{"compound": "beta-Si3N4", "system": "Si_N–B_Si, charge +1, spin 1/2, on the N site with 3 Si at a mean 1.73 Å, about C1 symmetry, nucleus: Si with 3 N at 1.71 to 1.72 Å and 1 Si at 2.21 Å, 2.21 Å from the atom with the most spin", "method": "PBEsol on HSE06 geometries", "remark": "the isotropic part lacks core polarization", "²⁹Si isotropic hyperfine coupling constant [MHz]": -22.2, "²⁹Si anisotropic hyperfine parameter b (with A∥ = a + 2b) [MHz]": -3.95}
{"compound": "4H-SiC", "space_group": "P63mc", "system": "Ge on Si's site next to O on C's site, 4H polytype, charge +1, spin 1/2, on the hexagonal site of C and the quasi-cubic site of Si, about Cs symmetry, nucleus: Si with 4 C at 1.86 to 1.89 Å, 2.96 Å from the atom with the most spin", "method": "PBEsol on HSE06 geometries", "remark": "the isotropic part lacks core polarization", "²⁹Si isotropic hyperfine coupling constant [MHz]": -13.8, "²⁹Si anisotropic hyperfine parameter b (with A∥ = a + 2b) [MHz]": -1.39}
{"compound": "diamond cubic Si", "space_group": "Fd-3m", "system": "S on Si's site next to interstitial H, charge 0, spin 1/2, about C3v symmetry, nucleus: Si with 1 H at 1.52 Å and 3 Si at 2.33 Å, 4.53 Å from the atom with the most spin", "method": "HSE06", "remark": "the cell is far too small for this state; the isotropic part lacks core polarization", "²⁹Si isotropic hyperfine coupling constant [MHz]": -31.9, "²⁹Si anisotropic hyperfine parameter b (with A∥ = a + 2b) [MHz]": -0.18}
{"compound": "HfSiO4", "space_group": "I41/amd", "system": "vanadium atom occupying a Hf lattice site, charge -2, spin 3/2, about C2v symmetry, nucleus: Si with 4 O at 1.60 to 1.64 Å, 3.73 Å from the atom with the most spin, mean of 2 alike", "method": "DD-PBE0 on HSE06 geometries", "remark": "the isotropic part lacks core polarization", "²⁹Si isotropic hyperfine coupling constant [MHz]": -5.12, "²⁹Si anisotropic hyperfine parameter b (with A∥ = a + 2b) [MHz]": -0.47}
{"compound": "zinc-blende SiGe", "system": "Va_Si–Sn_Ge, an ordered alloy, charge -1, spin 1/2, about Cs symmetry, nucleus: Si with 3 Ge at 2.39 to 2.45 Å and 1 Sn at 2.73 Å, 4.29 Å from the atom with the most spin, mean of 2 alike", "method": "PBEsol on HSE06 geometries", "remark": "sensitive to the k-mesh; the isotropic part lacks core polarization", "²⁹Si isotropic hyperfine coupling constant [MHz]": -45.8, "²⁹Si anisotropic hyperfine parameter b (with A∥ = a + 2b) [MHz]": -6.65}
{"compound": "α-quartz SiO2", "space_group": "P3221", "system": "point defect Hg_Si, charge -1, spin 1/2, about C2 symmetry, nucleus: Si with 4 O at 1.60 to 1.62 Å, 6.23 Å from the atom with the most spin, mean of 2 alike", "method": "PBEsol on HSE06 geometries", "remark": "the isotropic part lacks core polarization", "²⁹Si isotropic hyperfine coupling constant [MHz]": -2.50, "²⁹Si anisotropic hyperfine parameter b (with A∥ = a + 2b) [MHz]": -0.34}
{"compound": "ZrHfO4", "space_group": "Pc", "system": "Va_O–Si_Hf, polar orthorhombic phase, Hf and Zr in alternate (001) planes, charge -1, spin 1/2, on the O site with 2 Hf and 1 Zr at a mean 2.11 Å, about C1 symmetry, nucleus: Si with 2 O at 1.72 to 1.73 Å, part of the defect and with the most spin", "method": "PBEsol on HSE06 geometries", "remark": "the isotropic part lacks core polarization", "²⁹Si isotropic hyperfine coupling constant [MHz]": -519, "²⁹Si anisotropic hyperfine parameter b (with A∥ = a + 2b) [MHz]": -48.4}
{"compound": "polar orthorhombic HfO2", "space_group": "Pca21", "system": "Si_Hf–C_O, charge +1, spin 1/2, on the O site with 4 Hf at a mean 2.18 Å, about C1 symmetry, nucleus: Si with 3 O at 1.66 to 1.68 Å and 1 C at 1.85 Å, part of the defect, 1.85 Å from the atom with the most spin", "method": "DD-PBE0 on HSE06 geometries", "remark": "the electron may be partly the host's own; the isotropic part lacks core polarization", "²⁹Si isotropic hyperfine coupling constant [MHz]": 35.0, "²⁹Si anisotropic hyperfine parameter b (with A∥ = a + 2b) [MHz]": -2.86}
{"compound": "wurtzite AlN", "space_group": "P63mc", "system": "Si on Al's site next to Zr on Al's site, charge +1, spin 1/2, about C1 symmetry, nucleus: Si with 4 N at 1.73 to 1.79 Å, part of the defect, 3.25 Å from the atom with the most spin", "method": "HSE06", "remark": "the isotropic part lacks core polarization", "²⁹Si isotropic hyperfine coupling constant [MHz]": -34.5, "²⁹Si anisotropic hyperfine parameter b (with A∥ = a + 2b) [MHz]": -1.89}
{"compound": "Si2N2O", "space_group": "Cmc21", "system": "point defect Mn_Si, charge 0, spin 3/2, about C1 symmetry, nucleus: Si with 1 O at 1.62 Å and 3 N at 1.71 to 1.73 Å, 3.03 Å from the atom with the most spin", "method": "DD-PBE0 on HSE06 geometries", "remark": "the isotropic part lacks core polarization", "²⁹Si isotropic hyperfine coupling constant [MHz]": -5.58, "²⁹Si anisotropic hyperfine parameter b (with A∥ = a + 2b) [MHz]": -0.89}